DFT results

Calculations on a Si vacancy near the interface of a Hf$_{0.5}$Zr$_{0.5}$O$_2$/SiO$_2$ stack on Si(001) (on the Si side, 7.2 Å from interface 1 (SiO$_2$ on the top (001) face of Si), site with 4 Si nearest neighbors) with HSE06 (remark: one site in one model; the defect moves or rebonds away from this site; this method missed its lab check) yield an E(-1/-2) − E$_V$, with E$_V$ of Si of 0.94 eV, a thermodynamic transition level (-1/-2), energy below the conduction band minimum of Si of 0.18 eV, a (-1/-2) charge transition level above the VBM of amorphous SiO$_2$ of 4.92 eV, a trap level (-1/-2) below E$_C$ of a-SiO$_2$ of 2.55 eV, a (-1/-2) charge transition level above the VBM of amorphous Hf$_{0.5}$Zr$_{0.5}$O$_2$ of 4.06 eV and a trap level (-1/-2) below E$_C$ of a-Hf$_{0.5}$Zr$_{0.5}$O$_2$ of 1.25 eV.
Calculations on a near-interface V_O–S complex for HfO$_2$/SiO$_2$ on Si(001) (0.1 Å into amorphous SiO$_2$ from interface 1, the upper Si(001) face against SiO$_2$) with r2SCAN (remark: one site in one model; a metastable level in HSE06; the defect moves or rebonds away from this site; includes a wider rearrangement of the stack; the same calculation in HSE06 missed its lab check) yield an E(+2/+1) − E$_V$, with E$_V$ of Si of 0.04 eV.
With HISS, we obtain for an O vacancy in the interface region of SiO$_2$ on Si(001), model 2 (5.2 Å deep in a-SiO$_2$, measured from interface 1) (remark: one site in one model; a metastable level in HSE06; the same calculation in HSE06 missed its lab check) an E(+2/+1) − E$_V$, with E$_V$ of Si of 0.67 eV.
Calculations on W replacing Si near the interface of Si$_4$O$_5$N$_2$ on Si(001) (interface 2, depth 1.4 Å into a-Si$_4$O$_5$N$_2$, CN(N) = 1, CN(O) = 3) with HISS (remark: one site in one model; one charge is only metastable; includes a wider rearrangement of the stack; the same calculation in HSE06 missed its lab check) yield an E(+2/+1) − E$_V$, with E$_V$ of Si of -0.69 eV.
Calculations on an O vacancy near the interface of ZrO$_2$ on SiO$_2$ on Si(001) (1.7 Å into a-SiO$_2$ from interface 3, where SiO$_2$ meets ZrO$_2$ (second interface), site with 2 bonds to Si) with TASK (remark: one site in one model; includes a wider rearrangement of the stack; not converged with the cell's size; the same calculation in HSE06 missed its lab check) yield an E(+2/0) − E$_V$, with E$_V$ of Si of 0.17 eV.
Calculations on interstitial H near the Si$_2$N$_2$O/Si(001) interface (0.5 Å deep in the Si from interface 1, bonds to 1 Si at charge +1 vs. 1 Si at charge -1) with r2SCAN (remark: one site in one model; a metastable level in HSE06; includes a wider rearrangement of the stack; the same calculation in HSE06 missed its lab check) yield an E(+1/0) − E$_V$, with E$_V$ of Si of 0.63 eV.
With HSE06, we obtain for P replacing Si near the interface of HfO$_2$ on Si(001) (depth 0.4 Å in the Si, upper (001) face against HfO$_2$, interface 1) (remark: one site in one model; one charge is only metastable; includes a wider rearrangement of the stack; this method missed its lab check) an E(+1/0) − E$_V$, with E$_V$ of Si of 1.80 eV.
Calculations on the hydrogen–nitrogen-vacancy complex in the vicinity of the Si(001)–Si$_3$N$_4$ interface (0.3 Å deep in a-Si$_3$N$_4$, measured from interface 1) with HSE06 (remark: one site in one model; a metastable level; the passivant doesn't stay bonded at the defect; the defect moves or rebonds away from this site; includes a wider rearrangement of the stack; this method missed its lab check) yield an E(+2/+1) − E$_V$, with E$_V$ of Si of 1.06 eV.